Calculated properties

substrate-free HfO2 film 6 cation layers thick, cut parallel to the (001) plane of the antipolar Pbca crystal, planes indexed using lattice constants 10.0, 5.2, 5.0 Å, after adsorption of 5 H2O on each face of the 52 Å² cell
functional: PBEsol on r²SCAN+rVV10 geometries
remark: not checked against measurements; some molecules are loosely bound and turn easily; sensitive to the arrangement of H
magnitude of the difference between its faces' vacuum levels: 0.01 eV

a free-standing (110) film of 6 cation layers cut from tetragonal (P42/nmc) ZrO2, indexed on a 3.6 × 3.6 × 5.2 Å cell, with 4 H2O taken up on each face per 26 Å² cell
functional: r²SCAN on r²SCAN+rVV10 geometries
remark: not checked against measurements; some molecules are loosely bound and turn easily; sensitive to the arrangement of H
magnitude of the difference between its faces' vacuum levels: 0.00 eV